Simulation summary

r2SCAN meta-GGA run on NiPdGe (P4/nmm, no. 129) finished: cell volume per atom = 13.5 A^3/atom
r2SCAN meta-GGA run on Zr6Cu16Al7 (Fm-3m, no. 225) finished: crystal density = 6.97 g/cc, decomposition energy ΔEd (compound minus competing phases) = -35 meV per atom, cohesive energy = 4.58 eV per atom, DOS at EF = 0.39 per eV per atom
B3LYP run on LaY3In4(AsO4)8 (I-42m, no. 121) finished: cell volume per atom = 13.2 A^3/atom
r2SCAN+U run on tetragonal spinel manganese orthotitanate, face: (1 1 0) finished: OER overpotential = 0.87 V, Gibbs free energy change for converting adsorbed OH to adsorbed O = 2.10 eV, OH adsorption free energy = 0.55 eV
r2SCAN meta-GGA run on Ag2CdGeS4 (Pmn2_1, no. 31) finished: cell volume per atom = 23.0 A^3/atom
r2SCAN+rVV10 run on Ga5As3Te3 (Cm, no. 8), (111) surface finished: specific surface energy = 0.74 J/m2
r2SCAN meta-GGA run on monazite-type strontium selenate, (021) surface finished: specific surface energy = 0.45 J/m2
r2SCAN+rVV10 run on Sn2(BF4)F3 (P2_1/c, no. 14) finished: self-trapping energy EST of a hole = 1.58 eV, ε_STH − ε_VBM = 3.46 eV
HSE06 hybrid DFT run on Sc2Zr8O19 (P-4m2, no. 115) finished: calculated minimum direct band gap = 4.26 eV
r2SCAN+rVV10 run on Ga8Sb7N (F-43m, no. 216) finished: G = 24 GPa, Young's modulus = 64 GPa
r2SCAN meta-GGA run on Ag2BeSnTe4 (I-4, no. 82) finished: electronic dielectric permittivity εel (r2SCAN meta-GGA) = 10.77
r2SCAN meta-GGA run on HoTlIn (Cmmm, no. 65), (151) surface (remark: perhaps lowered by a distortion) finished: specific surface energy = 0.88 J/m2
DFT (PBEsol) run on RbY3Pt8 (R3m, no. 160) finished: heat of formation = -0.82 eV per atom
r2SCAN+rVV10 run on CaLaMgTaO6 (Pc, no. 7), (010) surface finished: depth of the conduction band minimum below the vacuum level in semilocal DFT = 2.21 eV, ionization potential (semilocal DFT) = 6.92 eV
r2SCAN, by a search for non-collinear orders run on tetragonal spinel manganomanganic oxide finished: net magnetisation with non-collinear spins allowed = 0.00 μB per formula unit
r2SCAN+rVV10 run on Pb3Ti2O7 (Cmc2_1, no. 36) (remark: with spin-orbit coupling) finished: decomposition energy ΔEd (compound minus competing phases) = 44 meV per atom